Crystal, Method, Formation energy [eV per atom], lab value
B2 CsH, DFT (r2SCAN), -0.2, "CsH (Fm-3m): formation enthalpy -12 kcal/mol, or -0.26 eV/atom (298 K)"